compound & symmetry & case & theory & work function Φ [eV] \\
\hline
Mg2B24C & P-4n2 & (110) surface, ending in half a plane of B over 2 B & DFT (r2SCAN) & 5.77 \\
Co$_3$Al$_2$B$_2$ (cobalt aluminum boride) & Cmmm & (010)-oriented surface, Al termination above Co & DFT (r2SCAN) & 3.49 \\